Calculated properties

At the r2SCAN meta-GGA level, MgAg2GeS4 [I-42m] shows a phonon frequency with the largest IR intensity of 359 cm-1, an integrated molar absorption coefficient of the strongest IR line of 755 km/mol per formula unit, a volume-normalised total infrared band strength of 12.42 km/mol per Å³, a ratio of strongest-line to total infrared intensity (I_max/I_tot) of 34 % and a highest Γ-point phonon frequency without LO–TO splitting of 370 cm-1.